DFT results

## ordered PbZr₀.₅Ti₀.₅O₃ [R3m], palladium incorporated on the titanium sublattice
DFT-HSE06 results
remark: this charge state isn't settled
nearest-neighbor Pd-O distance (charge state +2): 1.96 Å
Pd dopant offset from the lattice site at q = +2: 0.18 Å